Calculated properties

Sr2SnS3 (space group C2/c) by PET-OMAD-S (machine-learned potential) -> bulk modulus 49 GPa
InAl3O6 (space group Cm) by DFT-PBEsol -> bulk modulus 166 GPa
ZrTeHI (space group R3m, rhombohedral) by rVV10 -> bulk modulus 38 GPa
ordered Mg₀.₂₅Hg₀.₇₅O (space group P4̄3m, cubic) by MACE-MPA-0 (machine-learned potential) (remark: doubtful: the cell is unstable against strain in DFT) -> bulk modulus 91 GPa
W₂GeP (space group P4mm, tetragonal) by DFT-HSE06 -> bulk modulus 244 GPa
Cs₆Au₄BrCl (space group I4/mmm, tetragonal) by DFT-PBEsol -> bulk modulus 16 GPa
LiCuIn₂Te₂Se₂ (space group Fmm2, orthorhombic) by PET-OMat-S (machine-learned potential) -> bulk modulus 36 GPa
barium aluminum tantalum oxide (Ba₂AlTaO₆) (space group P4/mmm, tetragonal) by DFT-r2SCAN -> bulk modulus 174 GPa
calcium cadmium arsenide (Ca₄CdAs) (space group P4/mmm, tetragonal) by DFT-PBEsol -> bulk modulus 32 GPa
HfZr₄Zn intermetallic (space group P4/mmm, tetragonal) by PET-MAD-S 1.6 (machine-learned potential) -> bulk modulus 83 GPa
Hg2Cd2SeTe3 (space group Fmm2) by DFT-PBEsol -> bulk modulus 44 GPa
calcium lanthanum selenide (CaLaSe₂) (space group P4/mmm, tetragonal) by DFT-r2SCAN -> bulk modulus 63 GPa
Ta₂AuAl intermetallic (space group P4/mmm, tetragonal) by HSEsol -> bulk modulus 198 GPa
strontium calcium nitride (SrCa₂N₂) (space group P3̄m1, trigonal) by DFT-PBEsol -> bulk modulus 69 GPa
Ga₇As₃Sb₄ (space group R3m, rhombohedral) by PET-MAD-S 1.6+D3(BJ) (machine-learned potential) -> bulk modulus 58 GPa
TaWCN (space group Pm) by DFT-PBEsol -> bulk modulus 380 GPa
cesium telluride (Cs₂Te₅) (space group C2/m, monoclinic) by DFT-PBEsol -> bulk modulus 18 GPa
CaMgAsI (space group R3̄m, rhombohedral) by rVV10 -> bulk modulus 28 GPa
copper mercury aluminum sulfide (CuHg₂AlS₄) (space group I4̄, tetragonal) by DFT-PBEsol -> bulk modulus 73 GPa
niobium tungsten titanium carbide (NbWTiC₃) (space group P3m1, trigonal) by DFT-HSE06 -> bulk modulus 225 GPa
SrCuAgSnSSe₃ (space group P1, triclinic) by DFT-PBEsol -> bulk modulus 39 GPa
TiTa₂Mo₃ intermetallic (space group P4/mmm, tetragonal) by EAM (force field) -> bulk modulus 205 GPa
Ta₅Rh intermetallic (space group P4/mmm, tetragonal) by DFT-PBEsol -> bulk modulus 225 GPa
PbGe₂Si₃N₈ (space group R3̄m, rhombohedral) by PET-OMat-S+D3(BJ) (machine-learned potential) -> bulk modulus 210 GPa